r²SCAN+D3(BJ) run on trigonal CuBi4Te7 (#164), point defect Ti_Bi (site 2 of 2), 1 in 12 finished: lattice constant a = 4.281 Å, lattice constant c = 23.70 Å, mean distance from the doped site to its 6 nearest neighbours = 2.831 Å, change in volume per atom = -2.292 %
HSE run on trigonal BaHfAs2O8 (#147) finished: lattice constant a = 5.371 Å, lattice constant c = 7.660 Å
HSE run on chalcopyrite ZnGeAs2 (I-42d) finished: lattice constant a = 5.700 Å, lattice constant c = 11.21 Å [experiment: a = 5.672, c = 11.153 Å (chalcopyrite, 298 K)]
r²SCAN run on CaB2S4 (Cc) finished: lattice constant a = 6.471 Å, lattice constant b = 14.62 Å, lattice constant c = 6.047 Å